DFT results

Formula; Theory; Remark; Energy barrier Eb for crossing the membrane from the physisorption well [eV]
lone H2O molecule on free-standing monolayer h-BN with a 13-atom three-ring hole centred on one B, each of its 9 rim atoms carrying one H; HSE06-D3(BJ) on r²SCAN+rVV10 geometries; "r2SCAN+rVV10 missed its lab check on the few such cases measured; partly strain, at r2SCAN+rVV10's lattice constant"; 0.039
one HF molecule on free-standing graphene with a four-atom hole (one C and its three neighbours); r²SCAN+rVV10; "r2SCAN+rVV10 missed its lab check on the few such cases measured; assumes that the spin changes freely"; 2.04
one Ar atom on free-standing graphene with a trivacancy; r²SCAN+rVV10; "r2SCAN+rVV10 missed its lab check on the few such cases measured; assumes that the spin changes freely"; 4.82